Calculated properties

Hf2NbTe6 (space group P-31m)
functional: vdW-DF3-opt2
energy of formation: -0.67 eV/atom